GGA-PBEsol gives HfSH₂ (R3m) (on the lattice of HfSeH2) (remark: without LO-TO splitting) a highest optical phonon frequency at Γ of 1402 cm⁻¹.
GGA-PBEsol predicts that YScInN₃ (P3m1) (-1.5% biaxial strain in the (10-10) plane) (remark: without LO-TO splitting) has a highest optical phonon frequency at Γ of 601 cm⁻¹.
HSE06 gives LaPdMnGe₂ (I-4m2) (+2% biaxial strain in the (110) plane, other dimensions held) (remark: without LO-TO splitting) a highest optical phonon frequency at Γ of 212 cm⁻¹.
GGA-PBEsol predicts that beta-ZrSi (remark: without LO-TO splitting) has a highest optical phonon frequency at Γ of 406 cm⁻¹.
r²SCAN predicts that Nb₂Pd₃ (Immm) (-1.5% uniaxial strain along [010]) (remark: without LO-TO splitting) has a highest optical phonon frequency at Γ of 211 cm⁻¹.
r2SCAN+rVV10 gives Ca₂MnI₆ (P-31m) (remark: without LO-TO splitting) a highest optical phonon frequency at Γ of 204 cm⁻¹.
GGA-PBEsol predicts that Ba₂Ag₂S₂Se (C2/m) (+3% biaxial strain in the (001) plane) (remark: without LO-TO splitting) has a highest optical phonon frequency at Γ of 219 cm⁻¹.
SevenNet-0 (machine-learned potential) gives ScSnO₂ (R-3m) (remark: without LO-TO splitting) a highest optical phonon frequency at Γ of 526 cm⁻¹.